Calculated properties

methylated amorphous SiO2 with 2.8 Si-CH3/nm² and 1.4 OH/nm² (model of SiOCH), reaction O-H* + Ru(EtCp)2 → O-Ru(EtCp)* + EtCpH (Ru(EtCp)2 = bis(ethylcyclopentadienyl)ruthenium) at a full inhibitor layer of (diethylamino)trimethylsilane (bound by SiMe3(NEt2) + H* → SiC3H9* + C4H11N; 0.7 per nm²), 1.45 nm² cell, gas at 10 Pa by transition-state theory on optB88-vdW//r2SCAN+rVV10 (remark: not checked against measurements; one patch of a glass that a learned potential made; the slab may have a lower form; with estimated vibrations) -> common logarithm of the net per-site reaction rate in s⁻¹ at 150 °C, competition from other reactions ignored -19.0, common logarithm of the net per-site reaction rate in s⁻¹ at 250 °C, competition from other reactions ignored -14.6, common logarithm of the net per-site reaction rate in s⁻¹ at 350 °C, competition from other reactions ignored -12.0
amorphous Si3N4 with 4.3 NH2 and 4.3 NH per nm², reaction Ru(C6H6)(chd) → Ru(C6H6)* + chd (Ru(C6H6)(chd) = (benzene)(1,3-cyclohexadiene)ruthenium) at a full inhibitor layer of acetic acid (bound by AcOH + NH2* → C2H3O2* + NH3; 4.3 per nm²), less one molecule per cell,, 1.16 nm² cell, gas at 10 Pa by transition-state theory on HSE06-D3(BJ)//r2SCAN+rVV10 (remark: not checked against measurements; from a constrained structure, not a true saddle; its edge-sharing tetrahedra may be unusually reactive; one patch of a glass that a learned potential made; the constraint may raise the top; the slab has a lower form; with estimated vibrations) -> common logarithm of the net per-site reaction rate in s⁻¹ at 150 °C, competition from other reactions ignored -33.1, common logarithm of the net per-site reaction rate in s⁻¹ at 250 °C, competition from other reactions ignored -26.9, common logarithm of the net per-site reaction rate in s⁻¹ at 350 °C, competition from other reactions ignored -22.7
clean W(110) surface, reaction [C3H7O]* + HfCp(NMe2)3 → NMe2* + [C3H7O]Hf(C5H5)(NMe2)2 (HfCp(NMe2)3 = (cyclopentadienyl)tris(dimethylamido)hafnium) at a full inhibitor layer of isopropanol (bound by iPrOH → C3H7O* + ½ H2; 4.0 per nm²), less one molecule per cell,, 1.48 nm² cell, gas at 10 Pa by transition-state theory on optB88-vdW//r2SCAN+rVV10 (remark: not checked against measurements; from a constrained structure, not a true saddle; the top may be a constrained point on the way into the layer; with estimated vibrations) -> common logarithm of the net per-site reaction rate in s⁻¹ at 150 °C, competition from other reactions ignored -8.9, common logarithm of the net per-site reaction rate in s⁻¹ at 250 °C, competition from other reactions ignored -8.5, common logarithm of the net per-site reaction rate in s⁻¹ at 350 °C, competition from other reactions ignored -8.3
clean Ru(0001) surface, reaction Hf(MeCp)2Me(OMe) → C14H19HfO* + H* (by C-H scission; Hf(MeCp)2Me(OMe) = methoxo(methyl)bis(methylcyclopentadienyl)hafnium) at a full inhibitor layer of butanethiol (bound by BuSH → C4H9S* + ½ H2; 5.7 per nm²), less one molecule per cell,, 1.57 nm² cell, gas at 10 Pa by transition-state theory on optB88-vdW//r2SCAN+rVV10 (remark: not checked against measurements; an unconfirmed saddle; assumes that the H is carried off; with estimated vibrations) -> common logarithm of the net per-site reaction rate in s⁻¹ at 150 °C, competition from other reactions ignored -16.2, common logarithm of the net per-site reaction rate in s⁻¹ at 250 °C, competition from other reactions ignored -14.0, common logarithm of the net per-site reaction rate in s⁻¹ at 350 °C, competition from other reactions ignored -12.4
a-Al2O3 with a surface OH coverage of 7.2 per nm², reaction [C2H3O2]* + Mo(PhEt)2 → [C2H3O2]Mo(PhEt)* + PhEt (Mo(PhEt)2 = bis(ethylbenzene)molybdenum) at a full inhibitor layer of acetic acid (bound by AcOH + OH* → C2H3O2* + H2O; 5.4 per nm²), 1.11 nm² cell, gas at 10 Pa by transition-state theory on r2SCAN+rVV10 (remark: not checked against measurements; an unconfirmed saddle; one patch of a glass that a learned potential made; the reference layer relaxed to a lower form; the slab has a lower form; with estimated vibrations) -> common logarithm of the net per-site reaction rate in s⁻¹ at 150 °C, competition from other reactions ignored -10.3, common logarithm of the net per-site reaction rate in s⁻¹ at 250 °C, competition from other reactions ignored -8.4, common logarithm of the net per-site reaction rate in s⁻¹ at 350 °C, competition from other reactions ignored -7.3